Computed values

1. MnVO3 (P-1): r²SCAN+U shifted to the HSE06 gap long-wavelength refractive index 2.41, ε_∞ 5.79, refractive index n (λ = 589 nm) 2.61, Δn (long-wavelength limit) 0.351, double refraction for 589 nm light 0.464, direct-transition absorption onset at α = 1 × 10⁴ cm⁻¹ 2.72 eV
2. C9H4Cl3IO (P-1): r²SCAN+rVV10 shifted to the HSE06 gap long-wavelength refractive index 1.85, ε_∞ 3.41, refractive index n (λ = 589 nm) 1.90, Δn (long-wavelength limit) 0.305, double refraction for 589 nm light 0.340, V-number 23
3. Rb3K3CaBr8 (R-3m): r²SCAN+rVV10 shifted to the HSE06 gap long-wavelength refractive index 1.60, ε_∞ 2.55, refractive index n (λ = 589 nm) 1.62, Δn (long-wavelength limit) 0.003, double refraction for 589 nm light 0.003, V-number 38
4. RbPbTbCl6 (P-31c, No. 163): r²SCAN+rVV10 shifted to the HSE06 gap long-wavelength refractive index 1.75, ε_∞ 3.05, refractive index n (λ = 589 nm) 1.78, Δn (long-wavelength limit) 0.045, double refraction for 589 nm light 0.051, V-number 29
5. Sr3Ca2Bi4 (P21/c, No. 14): r²SCAN shifted to the HSE06 gap + spin-orbit coupling long-wavelength refractive index 4.02, ε_∞ 16.1, refractive index n (λ = 589 nm) 3.81, Δn (long-wavelength limit) 0.614, double refraction for 589 nm light 0.244, direct-transition absorption onset at α = 1 × 10⁴ cm⁻¹ 0.41 eV
6. Ba3CeFe2O8 (P-3m1, No. 164): r²SCAN+U shifted to the HSE06 gap long-wavelength refractive index 1.98, ε_∞ 3.93, refractive index n (λ = 589 nm) 2.04, Δn (long-wavelength limit) 0.129, double refraction for 589 nm light 0.142, V-number 22
7. TlLuSe2 (R-3m, No. 166): r²SCAN+rVV10 shifted to the HSE06 gap long-wavelength refractive index 2.77, ε_∞ 7.70, refractive index n (λ = 589 nm) 3.03, Δn (long-wavelength limit) 0.126, double refraction for 589 nm light 0.165, direct-transition absorption onset at α = 1 × 10⁴ cm⁻¹ 2.99 eV
8. Sr2LaWO6 (C2/m, No. 12): r²SCAN+U shifted to the HSE06 gap long-wavelength refractive index 2.13, ε_∞ 4.52, refractive index n (λ = 589 nm) 2.22, Δn (long-wavelength limit) 0.060, double refraction for 589 nm light 0.097, direct-transition absorption onset at α = 1 × 10⁴ cm⁻¹ 2.66 eV
9. Cs2ReH9 (P-62m, No. 189): r²SCAN shifted to the HSE06 gap long-wavelength refractive index 1.70, ε_∞ 2.90, refractive index n (λ = 589 nm) 1.73, Δn (long-wavelength limit) 0.008, double refraction for 589 nm light 0.008, V-number 39
10. C13H10BrN3 (P21, No. 4): r²SCAN+rVV10 shifted to the HSE06 gap long-wavelength refractive index 1.90, ε_∞ 3.62, refractive index n (λ = 589 nm) 1.99, Δn (long-wavelength limit) 0.409, double refraction for 589 nm light 0.486, V-number 13
11. Rb2NaGaBi2 (Ibam): r²SCAN shifted to the HSE06 gap + spin-orbit coupling long-wavelength refractive index 3.89, ε_∞ 15.1, refractive index n (λ = 589 nm) 3.18, Δn (long-wavelength limit) 0.918, double refraction for 589 nm light 0.701, direct-transition absorption onset at α = 1 × 10⁴ cm⁻¹ 0.25 eV
12. WP4O12 (C2/c, No. 15): r²SCAN+U shifted to the HSE06 gap long-wavelength refractive index 1.73, ε_∞ 3.01, refractive index n (λ = 589 nm) 1.77, Δn (long-wavelength limit) 0.089, double refraction for 589 nm light 0.123, direct-transition absorption onset at α = 1 × 10⁴ cm⁻¹ 3.07 eV
13. C4H6F4O2 (P21/c, No. 14): r²SCAN+rVV10 shifted to the HSE06 gap long-wavelength refractive index 1.49, ε_∞ 2.23, refractive index n (λ = 589 nm) 1.50, Δn (long-wavelength limit) 0.020, double refraction for 589 nm light 0.020, V-number 100
14. CsYZnO3 (Cmcm): r²SCAN shifted to the HSE06 gap long-wavelength refractive index 1.82, ε_∞ 3.31, refractive index n (λ = 589 nm) 1.85, Δn (long-wavelength limit) 0.074, double refraction for 589 nm light 0.078, V-number 38
15. LiAgSn2Br6 (R3, No. 146): r²SCAN+rVV10 shifted to the HSE06 gap long-wavelength refractive index 2.19, ε_∞ 4.78, refractive index n (λ = 589 nm) 2.31, Δn (long-wavelength limit) 0.036, double refraction for 589 nm light 0.049, V-number 12
16. MgNiFeO(PO4)2 (Pnma, No. 62): r²SCAN+U shifted to the HSE06 gap long-wavelength refractive index 2.46, ε_∞ 6.07, refractive index n (λ = 589 nm) 1.32, Δn (long-wavelength limit) 0.347, double refraction for 589 nm light 0.392, direct-transition absorption onset at α = 1 × 10⁴ cm⁻¹ 1.27 eV
17. tin(II) tetrafluoroborate (Sn(BF4)2) (C2/m, No. 12): r²SCAN+rVV10 shifted to the HSE06 gap long-wavelength refractive index 1.56, ε_∞ 2.43, refractive index n (λ = 589 nm) 1.57, Δn (long-wavelength limit) 0.023, double refraction for 589 nm light 0.024, V-number 47
18. Rb2CoTe2 (Ibam, No. 72): r²SCAN+rVV10 shifted to the HSE06 gap long-wavelength refractive index 2.12, ε_∞ 4.51, refractive index n (λ = 589 nm) 2.28, Δn (long-wavelength limit) 0.206, double refraction for 589 nm light 0.327, V-number 6.3
19. LiVF6 (C2/m, No. 12): r²SCAN shifted to the HSE06 gap long-wavelength refractive index 1.67, ε_∞ 2.81, refractive index n (λ = 589 nm) 1.72, Δn (long-wavelength limit) 0.003, double refraction for 589 nm light 0.003, V-number 22
20. LiCdScBr6 (P-31c): r²SCAN+rVV10 shifted to the HSE06 gap long-wavelength refractive index 1.98, ε_∞ 3.91, refractive index n (λ = 589 nm) 2.04, Δn (long-wavelength limit) 0.018, double refraction for 589 nm light 0.020, V-number 21
21. Cs2TlNi2F7 (I4/mmm, No. 139): r²SCAN+U shifted to the HSE06 gap long-wavelength refractive index 1.67, ε_∞ 2.79, refractive index n (λ = 589 nm) 1.69, Δn (long-wavelength limit) 0.004, double refraction for 589 nm light 0.006, V-number 50
22. CdZnAsI (R3m, No. 160): r²SCAN+rVV10 shifted to the HSE06 gap long-wavelength refractive index 2.72, ε_∞ 7.38, refractive index n (λ = 589 nm) 3.05, Δn (long-wavelength limit) 0.128, double refraction for 589 nm light 0.219, direct-transition absorption onset at α = 1 × 10⁴ cm⁻¹ 1.12 eV
23. C17H11LaO11 (P-1, No. 2): r²SCAN+rVV10 shifted to the HSE06 gap long-wavelength refractive index 1.80, ε_∞ 3.23, refractive index n (λ = 589 nm) 1.85, Δn (long-wavelength limit) 0.357, double refraction for 589 nm light 0.402, V-number 21
24. SrAg2ZnF8 (P-1, No. 2): r²SCAN shifted to the HSE06 gap long-wavelength refractive index 1.69, ε_∞ 2.87, refractive index n (λ = 589 nm) 1.77, Δn (long-wavelength limit) 0.246, double refraction for 589 nm light 0.331, V-number 8.0